* TiAl$_2$SrO$_6$ in R32, at 7.5 GPa: rSCAN cell volume per atom 9.7 Å³ per atom
* Cd2HgS2Se in Imm2: PET-OMAD-S (machine-learned potential) Hill shear modulus 15.11 GPa, modulus of elasticity (Hill average) 41.62 GPa, Hill-averaged Poisson ratio 0.377, polycrystalline longitudinal sound velocity 3.556 km s⁻¹, polycrystalline transverse sound velocity 1.581 km s⁻¹, Debye temperature from elastic wave velocities 179.2 K
* Cu$_2$Ag$_2$OS in Cmm2: DFT-PBE unit-cell parameter a 6.300 Å, b 7.700 Å, unit cell dimension c 4.733 Å, calculated density 5.655 g/cm3, mean NN distance 1.990 Å, shortest S nearest-neighbour distance 2.120 Å
* calcium (Ca) in Fm-3m, at 8 GPa: WC cell volume per atom 30.3 Å³ per atom
* Ta$_2$ZrC$_3$ in P-3m1: DFT-PBE formation energy -0.79 eV/atom
* trigonal Mo2SSeTe2 in P3m1, #156: rev-vdW-DF2 calculated density 7.019 g/cm3, mean NN distance 2.599 Å, unit-cell parameter a 3.378 Å, unit cell dimension c 13.36 Å, ⟨d$_{NN}$⟩ (Mo site, 6-fold coordination) 2.608 Å
* InGaN2 in P-4m2: DFT-PBE cell volume per atom 13.8 Å³ per atom
* ZrSiC$_2$ in P3m1: MACE-MPA-0 (machine-learned potential) frequency of the lowest Γ-point optical mode (negative values denote imaginary frequencies) -55.82 cm^-1
* MgZnCl4 in P-4m2: rev-vdW-DF2 electron effective mass 0.44 mₑ
* GaInSc$_2$N$_4$ in I4/mmm, +1.5% biaxial strain in the (001) plane: DFT-PBE unit-cell parameter a 4.586 Å, unit cell dimension c 8.914 Å, calculated density 5.856 g/cm3, mean NN distance 2.188 Å, shortest N nearest-neighbour distance 2.099 Å, distance from nitrogen to the furthest atom in its first coordination sphere 2.358 Å
* PbLaLiP$_2$ in Pmmm, -1.5% biaxial strain in the (001) plane: DFT-PBE unit-cell parameter a 4.023 Å, b 4.114 Å, unit cell dimension c 6.561 Å, calculated density 6.346 g/cm3, mean NN distance 2.689 Å, shortest Pb nearest-neighbour distance 2.877 Å
* PdSe2 in Pa-3, -2.4% uniaxial strain along [110]: PET-OMAD-S (machine-learned potential) strain-induced change in total energy 1.944 meV atom⁻¹, tension-positive uniaxial stress -1.433 GPa
* ordered Sn$_{0.5}$Ge$_{0.5}$O$_2$ in P2$_1$/c, -0.5% biaxial strain in the (001) plane: rigid-ion Morse (force field) strain-induced change in total energy 0.786 meV atom⁻¹, average in-plane stress (tensile positive) -2.389 GPa
* Sn$_2$V in P6$_2$22: DFT-PBEsol formation energy 0.07 eV/atom
* Al$_2$InN$_3$ in Cc, -1.5% biaxial strain in the (001) plane: DFT-PBEsol unit-cell parameter a 9.592 Å, b 5.554 Å, unit cell dimension c 6.123 Å, calculated density 4.996 g/cm3, mean NN distance 1.913 Å, shortest In nearest-neighbour distance 2.117 Å
* AgAsO$_2$ in C2/m: AM05 calculated E$_g$ (direct) 1.912 eV
* FeCoNi in P3m1: MEAM (force field) cell volume per atom 11.3 Å³ per atom
* Al$_3$InP$_2$Sb$_2$ in Pm: PBE+D3 (remark: doubtful: it includes the strain energy of another functional's geometry) formation energy -0.27 eV/atom
* MgCd4O5 in R-3m: DFT-PBE cell volume per atom 12.9 Å³ per atom
* V$_2$MnSrO$_8$ in P2$_1$/m: DFT (r2SCAN) largest local magnetic moment (spin contribution) 2.770 μ_B
* AlBiSe$_2$Te in R3m: PBE+D3(BJ) calculated band gap E$_g$ 0.43 eV
* ZrMn6Al3As3 in P-6m2, +4.5% biaxial strain in the (0001) plane: WC electronic density of states near the Fermi level (within about 0.4 eV) 0.575 states/eV per atom, spin polarization around the Fermi energy -5.23 %, largest local magnetic moment (spin contribution) 2.084 μ_B
* GeSiN2O in P21, -2.4% biaxial strain in the (001) plane: DFT-PBEsol cell volume per atom 12.4 Å³ per atom
* ZrHfCo$_4$Si$_4$ in Cmmm: PET-OMat-S (machine-learned potential) cell volume per atom 13.5 Å³ per atom